Compound, Case, Method, "E_kin,⊥(GeBr) at t = 17.18 fs [eV]", "E_kin,⊥(GeBr) at t = 39.28 fs [eV]", "E_kin,⊥(GeBr) at t = 60.11 fs [eV]", "E_kin,⊥(GeBr) at t = 88.26 fs [eV]", "E_kin,⊥(GeBr) at t = 118.31 fs [eV]", "E_kin,⊥(GeBr) at t = 154.31 fs [eV]"
pristine Ge(100) in the p(2×2) buckled-dimer reconstruction after an uptake of 6.3 Br atoms nm⁻², "recoil ejection of GeBr from the surface, recoil: 7.012 eV to whole GeBr, direction: outward normal, Ge-Ge bonds to surface: 3, depth of group's Ge below highest atom: 2.18 Å, cell: 1.28 nm², temperature: 0 K, one trajectory", r2SCAN molecular dynamics, 6.27, 4.43, 3.24, 2.43, 1.83, 1.34